Computed values

Formula & Symmetry & System & Functional & Remark & N↑ − N↓ in the atom's Voronoi cell [electrons] \\
\hline
zinc-blende SiGe & F-43m & B on Ge's site next to interstitial F, an ordered alloy, charge -1, spin 1/2, about Cs symmetry, nucleus: Si with 4 Ge at 2.39 to 2.40 Å, 5.51 Å from the atom with the most spin & PBEsol on HSE06 geometries & this charge is never the stable one; probably depends on the cell's size & 0.029 \\